Simulation summary

Formula & System & Method & Electron work function [eV] & experimental value \\
\hline
face-centered cubic Sr(001) slab & 15.0 Å film & GGA-PBE & 2.48 & Sr (fcc, Fm-3m): work function = 2.6 eV \\